Calculated properties

lithium tantalate (Pnna) by r2SCAN => crystal density 7.08 g/cm3, energy above the convex hull of competing phases 36 meV per atom, atomisation energy per atom 6.52 eV atom⁻¹ [lab value: LiTaO3 (R3c): density 7450 kg/m³ (single crystal, trigonal 3m)]
CNBr (Pmmn) by r²SCAN+D4 => crystal density 2.66 g/cm3, energy above the convex hull of competing phases 525 meV per atom [lab value: density 2.015 g/cm³ (293 K)]